DFT results

* α-SnS (Pnma), at 300 kelvin: r2SCAN+rVV10 median velocity of phonons carrying heat along the best-conducting direction 1.2 km s⁻¹, κ-weighted median phonon lifetime for transport along the most conductive direction 8.4 ps
* BaCd2Ge2 (I4/mmm): DFT-r2SCAN root-mean-square displacement of Ba along one axis at 298 K 0.110 Å, root-mean-square displacement of Cd along one axis at 298 K 0.121 Å, root-mean-square displacement of Ge along one axis at 298 K 0.112 Å